Calculated properties

Calculations on the (110) surface of TlTaF6 in Fm-3m (10.0 Å film) with r2SCAN meta-GGA yield an electron affinity χ of 3.6 eV.
With DFT (PBEsol), we obtain for the (010) surface of RbHgF2Br in P21/m (9.7 Å film) an electron affinity χ of 3.7 eV.
With DFT-LDA, we obtain for a (010) slab of orthorhombic HgZn2Te3 in Imm2, #44 (19.7 Å film) an electron affinity χ of 4.5 eV.
With r2SCAN+D3(BJ), we obtain for a (010) slab of monoclinic Cs2NaVO4 in P21/m, #11 (6.1 Å film) an electron affinity χ of 0.6 eV.
With HSE06+D3, we obtain for a freestanding sheet of rhombohedral ZnTe (zinc telluride) in R-3m, #166 (2 layers) an electron affinity χ of 3.8 eV. In experiments on ZnTe (F-43m), the electron affinity is 3.5 eV (approximate value).
With r2SCAN meta-GGA, we obtain for a (010) slab of monoclinic Cs2SiH2F4 in C2/m, #12 (5.9 Å film) an electron affinity χ of 0.8 eV.
With MS0, we obtain for a (010) slab of orthorhombic Sr2CdSb2 in Cmc21, #36 (8.8 Å film) an electron affinity χ of 2.2 eV.
Calculations on the (001) surface of LaVO4 in I41/a (8.9 Å film) with r2SCAN+SOC yield an electron affinity χ of 3.7 eV.
Calculations on a (010) slab of monoclinic RbBr2Cl in Cm, #8 (5.1 Å film) with HSE06 hybrid DFT yield an electron affinity χ of 3.8 eV.
With MS-PBEl, we obtain for a freestanding sheet of trigonal AlAsSiS in P3m1, #156 (2 layers) (remark: doubtful) an electron affinity χ of 4.6 eV.
With DFT (PBEsol), we obtain for a (100) slab of orthorhombic BeZn2Te3 in Imm2, #44 (4.2 Å film) an electron affinity χ of 3.0 eV.
Calculations on a sheet of LiTlCl4 in C2/m (1 layer) with HISS yield an electron affinity χ of 5.3 eV.